We ran DFT-LDA on a two-dimensional structure of Ge₂SbScSe₅ (2L, parallel, top-layer Se over bottom-layer Sb) (remark: doubtful) and found that its work function φ is 4.05 eV. When a sheet of GeSb2S4 (two layers, parallel, S over S) is calculated with rev-vdW-DF2 (remark: doubtful), the work function φ is 4.95 eV. When a two-dimensional structure of VS₂ (vanadium(IV) sulfide) (bilayer, 180° twist, S above a hollow site) is calculated with DFT (PBEsol), the work function φ is 6.12 eV. We ran PBE+D3 on a sheet of AuInSe2 (two layers, turned 180°, Au over Au) (remark: doubtful) and found that its work function φ is 4.30 eV. When a two-dimensional structure of GeSb₂Se₄ (bilayer, 180° twist, Se on top of Ge) is calculated with DFT (PBE) (remark: doubtful), the work function φ is 5.58 eV. We ran PBE+D3 on a two-dimensional structure of BeSiCS (bilayer, 180° twist, S on top of C) (remark: doubtful) and found that its work function φ is 4.88 eV. We ran DFT-LDA on a two-dimensional structure of TiSe₂ (titanium(IV) selenide) (bilayer, parallel stacking, Se over Se) and found that its work function φ is 5.63 eV. We ran HSE03 on a two-dimensional structure of GeBiSbS₄ (bilayer, one layer rotated by 180°, S over deeper-lying S) (remark: doubtful: the step to a band edge, which was taken from another method's bands, may not hold here) and found that its work function φ is 6.52 eV.